Within DFT-HSE06, KPd2P2 in I4/mmm is found to have a V/N of 21.9 Å³/atom.
Within DFT-HSE06, InGa3BNP4 in Cm is found to have a V/N of 17.4 Å³/atom.
SrTaP2O8 in C2/m (+2% biaxial strain in the (001) plane) was studied in DFT-PBEsol, where its longest P–X distance (X = first-shell neighbor) equals 1.570 Å and its out-of-plane strain ε_⊥ for the (001) orientation equals -2.234 %.
CsRbAg2BrCl3 in Cm was studied in DFT-PBEsol, where its V/N equals 31.0 Å³/atom.
Mg4RhNi in I422 was studied in PET-OMat-S (machine-learned potential), where its Voigt–Reuss–Hill shear modulus equals 28.43 GPa, its Young's modulus (Voigt–Reuss–Hill average) equals 73.79 GPa, its stiffness matrix element C11 equals 88.86 GPa, its stiffness matrix element C12 equals 60.85 GPa, its stiffness matrix element C13 equals 36.39 GPa and its stiffness matrix element C33 equals 102.7 GPa.
Within PET-OMAD-S (machine-learned potential), ScAg2Ga in P4/mmm is found to have a bulk modulus K of 84 GPa.
Within rVV10, ScSb3Se6 in R3m (remark: without LO-TO splitting) is found to have an ω_max(Γ) of 244 1/cm.
Within DFT-HSE06, HfTaNbIr in F-43m is found to have a V/N of 17.2 Å³/atom.